formula	symmetry	case	theory	distance between the C-C neighbours that the load stretches most (at 12.5% tensile strain) [Å]	distance between the C-C neighbours that the load stretches most (at 15% tensile strain) [Å]	distance between the C-C neighbours that the load stretches most (at 17.5% tensile strain) [Å]	distance between the C-C neighbours that the load stretches most (at 18.8% tensile strain) [Å]	distance between the C-C neighbours that the load stretches most (at 19.4% tensile strain) [Å]	distance between the C-C neighbours that the load stretches most (at 20% tensile strain) [Å]
hexagonal C	P6$_{3}$/mmc	graphite-type, tensile axis ∥ [2-1-10], all other σ$_{ij}$ = 0	r2SCAN+rVV10	1.542	1.571	1.601	1.616	1.623	1.631